{"compound": "Y2Co3Ge", "space_group": "R-3m", "system": "neutral Co-on-Y antisite (CoY), periodic cell with 24 atoms", "method": "DFT-PBEsol", "spin polarization near the Fermi level [%]": -8.72, "total spin moment per cell [μB]": 1.524, "largest local magnetic moment (spin contribution) [μB]": 1.195}
{"compound": "NiAs-type titanium monosulfide", "system": "Cr replacing Ti (CrTi), 1 in every 18 substituted", "method": "r2SCAN+rVV10", "spin polarization near the Fermi level [%]": 1.36, "total spin moment per cell [μB]": 0.947, "largest local magnetic moment (spin contribution) [μB]": 3.395}
{"compound": "FeCu8", "space_group": "I4/mmm", "system": "(001) face, d_slab = 5.3 Å", "method": "DFT-PBEsol", "remark": "not the ground state; doubtful", "spin polarization near the Fermi level [%]": -39.01}
{"compound": "Hf4Co7Ge6", "space_group": "Im-3m", "system": "Nb replacing Hf (NbHf), 1 in every 8 substituted", "method": "HISS", "spin polarization near the Fermi level [%]": 33.39, "total spin moment per cell [μB]": 9.161, "largest local magnetic moment (spin contribution) [μB]": 1.682}
{"compound": "Zr2FePd9", "space_group": "P4/mmm", "system": "neutral C interstitial, 24-atom cell", "method": "DFT-r2SCAN", "spin polarization near the Fermi level [%]": -43.46, "total spin moment per cell [μB]": 7.31}
{"compound": "Cs2NaVI6", "space_group": "P-3m1", "system": "neutral Ar in an interstitial position (Ar_i), periodic cell with 30 atoms", "method": "r2SCAN+D3(BJ)-ATM", "spin polarization near the Fermi level [%]": 81.82, "total spin moment per cell [μB]": 6, "largest local magnetic moment (spin contribution) [μB]": 2.033}
{"compound": "cubic BaFeO3", "space_group": "Pm-3m", "method": "AM05", "remark": "doubtful", "spin polarization near the Fermi level [%]": -16.73}
{"compound": "Ca5Ir3O12", "space_group": "P-62m", "system": "Mn replacing Ir (MnIr), 1 in every 6 substituted", "method": "DFT-PBEsol", "spin polarization near the Fermi level [%]": 9.50, "total spin moment per cell [μB]": 1.134, "largest local magnetic moment (spin contribution) [μB]": 2.533}
{"compound": "FeCo7", "space_group": "P-6m2", "system": "(11-20) surface, 3.7 Å film", "method": "DFT-HSE06", "spin polarization near the Fermi level [%]": 7.72, "largest local magnetic moment (spin contribution) [μB]": 3.323}
{"compound": "RhCo3", "space_group": "P63/mmc", "system": "(0001) surface, 6.1 Å film", "method": "DFT-r2SCAN", "remark": "doubtful", "spin polarization near the Fermi level [%]": -62.30}
{"compound": "Y2Co4Si3P", "space_group": "P4mm", "system": "neutral vacant Y site (VY) (next to 8 Co, 4 P and 4 Si), periodic cell with 40 atoms", "method": "DFT-PBEsol", "remark": "doubtful: the average over energy may be far from the value at the Fermi level itself, and can even change the other way", "spin polarization near the Fermi level [%]": 3.37}
{"compound": "Heusler ZrCo2Al", "system": "(110) face, d_slab = 6.4 Å", "method": "HSE12s", "spin polarization near the Fermi level [%]": -6.79, "largest local magnetic moment (spin contribution) [μB]": 1.798}
{"compound": "Cs2KVCl6", "space_group": "Fm-3m", "system": "Mn replacing vanadium (Mn_V), 1 in every 4 substituted", "method": "DFT-PBEsol", "spin polarization near the Fermi level [%]": 100, "total spin moment per cell [μB]": 10, "largest local magnetic moment (spin contribution) [μB]": 3.996}
{"compound": "ZrTi2V2N5", "space_group": "R-3m", "system": "F substituting for N (next to 6 V), 1 in 20", "method": "DFT-r2SCAN", "remark": "doubtful", "spin polarization near the Fermi level [%]": 11.55, "total spin moment per cell [μB]": 1.401, "largest local magnetic moment (spin contribution) [μB]": 1.530}
{"compound": "MnFeBr4", "space_group": "R-3m", "system": "neutral vacant Br site (VBr) (next to 3 Fe), periodic cell with 24 atoms", "method": "rVV10", "spin polarization near the Fermi level [%]": -98.97, "total spin moment per cell [μB]": 35, "largest local magnetic moment (spin contribution) [μB]": 4.508}
{"compound": "Ti4Al3", "system": "(0001) film, about 11 Å thick, with Ga for the outermost Al", "method": "DFT-r2SCAN", "remark": "doubtful", "spin polarization near the Fermi level [%]": 9.06, "largest local magnetic moment (spin contribution) [μB]": 1.190}